compound, symmetry, functional, result
C21H21ClSn, R3, r²SCAN+rVV10, EFG Vzz (Sn) 39.5 ×10²¹ V/m²; η of the EFG at Sn 0.00; EFG Vzz (Cl) 15.6 ×10²¹ V/m²; η of the EFG at Cl 0.00; size of the Cl NMR quadrupolar coupling CQ 30.8 MHz; highest nuclear quadrupole resonance frequency of chlorine 15.4 MHz
GaIn4Ag3Sr2, P-4m2, DFT-r2SCAN, EFG Vzz (Sr) 2.33 ×10²¹ V/m²; η of the EFG at Sr 0.52; size of the Sr NMR quadrupolar coupling CQ 17.2 MHz; highest nuclear quadrupole resonance frequency of strontium 2.80 MHz; EFG Vzz (Ga) -3.25 ×10²¹ V/m²; η of the EFG at Ga 0.00
UPS, P4/nmm, DFT-r2SCAN, EFG Vzz (P) -12.2 ×10²¹ V/m²; η of the EFG at P 0.00; EFG Vzz (S) -0.98 ×10²¹ V/m²; η of the EFG at S 0.00; size of the S NMR quadrupolar coupling CQ 1.65 MHz; highest nuclear quadrupole resonance frequency of sulfur 0.826 MHz
Sn4RhMg, I4/mcm, DFT-r2SCAN, EFG Vzz (Mg) -1.62 ×10²¹ V/m²; η of the EFG at Mg 0.00; size of the Mg NMR quadrupolar coupling CQ 7.78 MHz; highest nuclear quadrupole resonance frequency of magnesium 2.34 MHz; EFG Vzz (Rh) -2.47 ×10²¹ V/m²; η of the EFG at Rh 0.00